Computed values

Q: What does hybrid DFT (HSE06) give for N on O's site with added H near the interface of amorphous SiO2 on amorphous InGaZnO4 (6.3 Å into the amorphous InGaZnO4 from interface 2) (remark: one site in one model; a metastable level; includes a wider rearrangement of the stack; this method missed its lab check)?
A: The Fermi level above the amorphous InGaZnO₄ VBM at which charge states +1 and 0 have equal formation energy is 1.38 eV.

Q: What does HISS give for carbon on the oxygen site with added fluorine near the interface of a-HfO₂ on a-InGaZnO₄ (z = 0.9 Å into amorphous InGaZnO₄, with z = 0 at interface 1) (remark: one site in one model; one charge is only metastable; includes a wider rearrangement of the stack; an unsure charge correction; the same calculation in HSE06 missed its lab check)?
A: The Fermi level above the amorphous InGaZnO₄ VBM at which charge states +3 and +2 have equal formation energy is 5.28 eV.